Calculated properties

crystal & space group & theory & G [GPa] & Young's modulus E [GPa] \\
\hline
Y4TeS2 & R-3m, #166 & r2SCAN+rVV10 & 41 & 104 \\
Cd3Zn2Se4S & Imm2 & r2SCAN+rVV10 & 20 & 53 \\
Er2Mo2C3 & C2/m & r2SCAN+rVV10 & 114 & 282 \\
La3Ga5ZrO14 & P321 & r2SCAN+rVV10 & 49 & 131 \\